According to DFT (r2SCAN), ZnScO2 (P2/m) has a net spin moment of 0.00 Bohr magnetons per atom.
At the DFT (r2SCAN) level, HfNi2N (P4/nmm) (remark: the magnetic order is undecided) shows a maximum on-site magnetic moment of 0.49 μ_B, a magnetisation μ0M of 0.21 T, an unsigned degree of spin polarisation at EF of 76 % and an energy gain of the FM state over the most stable alternative spin configuration of 3 meV per magnetic atom.
At the r²SCAN+rVV10 level, the (201) face of BaSe2S (Cmm2) shows a surface formation energy of 0.51 J m⁻².
At the r²SCAN+U level, NaFe3Pd2O9 (R-3c) shows a net spin moment of 0.00 Bohr magnetons per atom.
According to r²SCAN+U, Tl2NiGeO5 (P21) has a heat of formation of -1.28 eV per atom.
At the r²SCAN+DMFT at 600 K with a fixed double counting, paramagnetic level, LiMg7Fe8Ge8 (P4mm) (double counting: fixed, bands: r2scan, kelvin: 600) shows a DMFT gap in the paramagnetic phase of 0.0 eV, a largest long-lived local moment of the paramagnet along a single axis from dynamical mean-field theory of 1.54 μ_B and a largest single-axis instantaneous local moment from dynamical mean-field theory of 2.20 μ_B.
According to r²SCAN+rVV10, CrGe2P6 (P-1) (no spin) has a mass density of 4.31 g/cm³ and an E_coh of 3.79 eV per atom.
According to DFT (r2SCAN), the (10-11) surface of AgInS2 (R-3m) (remark: may be polar) has a surface formation energy of 0.49 J m⁻².
According to DFT (r2SCAN), Cr7Ge (C2/m) has a mass density of 6.67 g/cm³, an energy above the convex hull of competing phases of 66 meV per atom, an E_coh of 3.47 eV per atom and a density of states at the Fermi level of 0.08 per eV per atom.
At the DFT (r2SCAN) level, Na2OsF7 (P63mc) shows a maximum on-site magnetic moment of 1.40 μ_B, a magnetisation μ0M of 0.00 T and an energy gain of the FM state over the most stable alternative spin configuration of -4 meV per magnetic atom.
At the diffusion Monte Carlo on cohesion (with LDA's fixed nodes, against r²SCAN) level, Mg3SeO6 (R-3) shows a DMC correction to the cohesive energy of -0.08 eV per atom.
At the DFT (r2SCAN) level, Tm8Te (P-62m) shows a mass density of 9.25 g/cm³ and a density of states at the Fermi level of 0.88 per eV per atom.
According to DFT (r2SCAN), Sc2Ti2O7 (Amm2) has a heat of formation of -3.51 eV per atom.
According to derived from DFT (r²SCAN), Na2Se2O7 (Fdd2) has a band gap of the r2SCAN starting point for G0W0 of 4.11 eV.
According to DFT (PBEsol), NbCoPd4 (Amm2) has a K0 of 212 GPa.
According to DFT (r2SCAN), Tb2FeGa8 (P4/mmm) has an average volume per atom of 18.0 A^3/atom.